Simulation summary

Formula  Space group  System  Method  Remark  Result
Zr2TiSnS6Se2  Cm  -  r²SCAN+D3(BJ)  -  crystallographic density D<sub>x</sub> 4.232 g/cm^3; average distance from each atom to its closest neighbor 2.537 Å; length of lattice vector a 24.49 Å; cell length b 3.637 Å; c 6.374 Å; angle β between the conventional lattice vectors a and c 104.8 °
Ag1 Mg4 Sc3  Im-3m  -  r²SCAN-L  doubtful: the cell and its end members may not have kept one structure  ΔH<sub>mix</sub> relative to MgSc (Pm-3m) and MgAg (Pm-3m) 56.79 meV atom⁻¹
Al1 In1 Ti2  I-4m2  -  MACE-MPA-0 (machine-learned potential)  -  lowest optical phonon frequency at Γ (imaginary shown as negative) 113.0 cm⁻¹
Co2 Ge2 Lu1  I4/mmm  -1.5% [001] uniaxial strain  PBEsol  -  lowest optical phonon frequency at Γ (imaginary shown as negative) 108.5 cm⁻¹
Pt1 W1  P4/nmm  -  PET-OMAD-S (machine-learned potential)  -  Voigt–Reuss–Hill shear modulus 78.35 GPa; Hill-averaged Young's modulus 215.0 GPa; elastic stiffness constant C<sub>11</sub> 462.9 GPa; elastic stiffness constant C<sub>12</sub> 174.2 GPa; elastic stiffness constant C<sub>13</sub> 206.0 GPa; elastic stiffness constant C<sub>33</sub> 426.1 GPa
Ge1 O7 Si1 Y2  P2<sub>1</sub>/m  -  r²SCAN+D3(BJ)-ATM  -  ΔH<sub>f</sub> -3.2 eV per atom
Mn1 Ni10 Sn1  C2/m  -  LDA  doubtful: it includes the strain energy of another functional's geometry  ΔH<sub>f</sub> 0.0 eV per atom
Mo2 Nb1 Se8 W1  Pmm2  -  HSE06+D3(BJ)  -  average DOS within approximately ±0.4 eV of the Fermi level 0.208 states/eV per atom
Ag1 La1 Li2 P2  P-3m1  -  SCAN0  -  calculated direct band gap 1.727 eV
Al1 Ca1 Ni3 Zn1  P2/m  -1% [100] uniaxial strain  PBEsol  without LO-TO splitting  maximum zone-center phonon frequency (no LO-TO splitting) 378 cm⁻¹
Hg1 Mg1 Te3 Zn1  Pmm2  -  PBEsol  -  ΔH<sub>f</sub> -0.4 eV per atom
Au1 Na3 O1  Pm-3m  -  MACE-MPA-0 (machine-learned potential)  -  lowest optical phonon frequency at Γ (imaginary shown as negative) 68.95 cm⁻¹
NbMoCo2  Cmmm  -  PBEsol  -  compression modulus 252 GPa
Na2Mg2PAs  P4mm  -  r²SCAN  -  average κ<sub>L</sub> at room temperature 1.881 W/(m K); κ<sub>L</sub> perpendicular to c at room temperature 2.160 W/(m K); c-axis lattice thermal conductivity at room temperature 1.321 W/(m K); isotopically pure lattice thermal conductivity κ<sub>pure</sub> at room temperature, averaged over x, y and z 1.906 W/(m K)
CuAu-ordered AlGaN2  P-4m2  -  vdW-DF-C09  -  calculated VBM–CBM gap 2.9 eV
As1 Ba1 Rb1  P6<sub>3</sub>/mmc  -  r²SCAN  -  ΔH<sub>f</sub> -1.0 eV per atom
In1 N4 Sc2 Y1  P4mm  -  PBEsol  -  calculated direct band gap 0.308 eV
Al1 Au1 S1 Se1  P-1  -  HSE06  doubtful: it includes the strain energy of another functional's geometry  ΔH<sub>mix</sub> relative to AuAlS<sub>2</sub> (C2/c) and AuAlSe<sub>2</sub> (C2/c) 16.39 meV atom⁻¹
Ir2Rh3Al5  P4/mmm  -  PBEsol  -  ΔH<sub>f</sub> -1.0 eV per atom
Mg2VI6  P-31m  -  LDA  -  ΔH<sub>f</sub> -1.2 eV per atom
PbGeSi8  R3m  -  PBEsol  -  calculated VBM–CBM gap 0.0 eV
CuPt-ordered InGaP<sub>2</sub>  R3m  (10-10) plane strained biaxially by +2%  BEEF-vdW  -  mean atomic volume 25 Å³ per atom
Ag1 Ni2 Ru1  R-3m  fixed CoNi<sub>2</sub>Ag cell  r²SCAN  doubtful  mean Fermi velocity ⟨v<sub>F</sub>⟩ 3.531 10⁵ m/s
Rb2LiBi  Cmcm  +2% biaxial strain in the (001) plane, other dimensions held  r²SCAN  -  energy relative to the unstrained structure 2.939 meV atom⁻¹; half-trace of the in-plane stress tensor (compression negative) 0.539 GPa